[PBE0-D3(BJ)//ωB97X-D3(BJ)] intermediate in the gas-phase ligand-exchange reaction Nb(CH₃)₃Cl₂ + BH₃ → NbH(CH₃)₃Cl + BH₂Cl, in the singlet state, with the new bonds and those yet to be cleaved (remark: not checked against measurements): enthalpy at 298 K relative to the separated reactants = -98.3 kJ/mol
[LDA + Landauer transport] Co substituting for Al at the Σ3 (111)[1-10] symmetric tilt grain boundary in CsCl-type NiAl, 3.52 solute atoms per nm² (remark: the same calculation in r2SCAN missed its lab check on pure metals' clean boundaries; what a magnetic solute adds depends strongly on the functional; may not be converged): specific resistance of one spin channel alone (spin up) = 1.99 fΩ m², specific resistance of one spin channel alone (spin down) = 2.84 fΩ m²
[ωB97M-V//PBE0-D3(BJ)] gas-phase reaction HCHO → HCO + H (remark: not checked against measurements): reaction enthalpy at 298 K = 366.3 kJ/mol
[rev-vdW-DF2 on r²SCAN+rVV10 geometries] Ru adatom on free-standing 1L 1H-WS₂ with a WS6 nanopore (one W and all six S bonded to it absent) (remark: the same calculation in r2SCAN+rVV10 missed its lab check; the empty opening is metastable): binding energy (at its deepest site, against the free atom, positive if bound) = 7.93 eV, energy relative to an adatom on the pristine sheet (at its deepest site) = -5.06 eV